Simulation summary

Crystal & System & Method & Nearest-neighbour O_ads–Ru_surf distance [Å] & Oxygen–carbon bond length in the adsorbate [Å] & Carbon–hydrogen bond length in the adsorbate [Å] \\
\hline
HCOO adsorbed on Ru(10-15) precovered with 1.8 PhEt per nm² & 1.69 nm² cell, PhEt: ethylbenzene & rev-vdW-DF2 & 2.10 & 1.27 & 1.11 \\